Simulation summary

| Compound | Space group | Case | Functional | Mean NN distance [Å] | Slab thickness between the outermost nuclei [Å] | Closest atom–atom distance [Å] |
|---|---|---|---|---|---|---|
| (100) ordered Ga0.6Al0.4Sb surface | C2, No. 5 | d_slab = 4.8 Å | GGA-PBEsol | 2.705 | 4.101 | 2.642 |